Computed values

HISS run on V_O–N complex near the a-HfO2/a-InGaZn4O7 interface, at a depth of 1.0 Å in amorphous HfO2 from interface 1 (remark: one site in one model; shallow levels aren't counted; a nearby site is lower; a lower state of another sort isn't counted; includes a wider rearrangement of the stack) finished: equilibrium trap charge state with EF at Ev of a-InGaZn4O7 = 3 e, stable charge state at the CBM of amorphous InGaZn4O7 = -1 e